DFT results

| formula | symmetry | case | method | remark | result |
|---|---|---|---|---|---|
| Al6Ge5 | R-3c | - | DFT (LDA) | - | calculated direct band gap 0.631 eV |
| HgF | #139 | - | HSE06+D3 | without LO-TO splitting | highest-frequency Γ mode without LO–TO splitting 360 cm^-1 |
| CaPd2As2P2 | Immm | - | DFT-r2SCAN | - | density 5.304 g/cm³; average nearest-neighbour interatomic distance 2.448 Å; a 5.467 Å; cell parameter along the b axis 7.155 Å; lattice constant c 7.438 Å; average distance between P and its 4 nearest neighbours 2.336 Å |
| delta-Ni2Al3 | P-3m1 | - | DFT-PBEsol | without LO-TO splitting | highest-frequency Γ mode without LO–TO splitting 380 cm^-1 |
| Cu2PbO3 | #10 | - | DFT-PBEsol | - | average volume per atom 13.5 Å³ per atom |
| Ti3VC2Ga2 | #156 | - | DFT-HSE06 | - | calculated E_g 0.00 eV |
| SnLi2F6 | #162 | lattice parameters set to Li2PbF6 values | DFT-PBEsol | without LO-TO splitting | highest-frequency Γ mode without LO–TO splitting 531 cm^-1 |
| Sn2MoZrS8 | #12 | - | PET-MAD-S 1.6 (machine-learned potential) | - | minimum optical phonon frequency ω_min at the Γ point (imaginary modes negative) 40.27 cm^-1 |
| Al8Pt3Hg | #221 | - | DFT-PBEsol | doubtful | density of states within about 0.4 eV of the Fermi energy 0.401 states/eV per atom |
| ordered Mg0.75Zn0.25O | #65 | under 8 GPa | DFT-HSE06 | - | calculated E_g 5.64 eV |
| BiLi2K | #59 | - | DFT-PBEsol | - | electron band mass 0.10 m_0 |
| GaIrTiSc | #99 | - | DFT (LDA) | - | average volume per atom 15.8 Å³ per atom |